First-principles data

Q: What does r²SCAN+rVV10 give for a single adatom of Co on Mo(110) with one quarter of its top-layer sites taken by Zr (remark: not checked against measurements; functionals disagree on its spin; the added element's arrangement is assumed)?
A: The hopping diffusion barrier in the easiest direction is 0.989 eV.

Q: What does r²SCAN+rVV10 give for an adsorbed Pt monomer on compressively strained Ag(111) (1.5%, biaxial) (remark: not checked against measurements)?
A: The hopping diffusion barrier in the easiest direction is 0.044 eV.

Task: estimate the GGA-PBEsol result for a single Pt adatom on Rh(111) under 1.5% of biaxial compression (remark: not checked against measurements).
Answer: hopping diffusion barrier in the easiest direction 0.193 eV

Task: estimate the GGA-PBEsol result for an isolated Au adatom on monolayer WS2 under 1.5% biaxial tensile strain (remark: the same calculation in r2SCAN+rVV10 missed its lab check on barriers).
Answer: hopping diffusion barrier in the easiest direction 0.009 eV

Task: estimate the GGA-PBEsol result for a single Na atom adsorbed on Au(100) (remark: the same calculation in r2SCAN+rVV10 missed its lab check on barriers).
Answer: hopping diffusion barrier in the easiest direction 0.191 eV and barrier for exchange with a surface atom 0.809 eV